optB88-vdW//rev-vdW-DF2 predicts that B–I bond cleavage in adsorbed BI on Mo(110), leaving B* and I* (remark: the same calculation in rev-vdW-DF2 missed its lab check; no saddle was found on the path) has a top of the proposed energy profile, referenced to the adsorbed reactant of 0.00 eV.
LDA on r²SCAN+rVV10 geometries predicts that a polar tetragonal (P4mm) BaTiO$_3$(001) slab between the (001) faces of two short-circuited rhodium electrodes (17 cation planes thick, ending in TiO2, fcc Rh strained to fit the film, abrupt single-domain model) (remark: not checked against measurements; carriers spilled into the film in r2SCAN+rVV10, so barriers and fields reflect a pinned band edge, not the interface) has an electric field across the film thickness (negative when opposing the polarisation) of -1.6 MV/cm.
optB88-vdW//rev-vdW-DF2 gives acac* + H$_2$O* → Hacac* + OH* on Ir(111) (Hacac: acetylacetone (enol), acac: acetylacetonate) (remark: not checked against measurements) a ΔE$_{rxn}$ (species adsorbed separately) of 0.35 eV.
r²SCAN+rVV10 gives Re grown pseudomorphically on Ta(110) (3-layer film) an electron work function of 4.75 eV, a closest film–substrate contact to Ta, first film layer of 2.71 Å, a Bader charge per atom in the first layer of -0.46 e, a magnitude of the Hirshfeld spin population N↑ − N↓ per atom in the top layer of 0.00 Bohr magnetons and a d-band center of the topmost atomic layer (E$_F$ = 0) of -0.65 eV.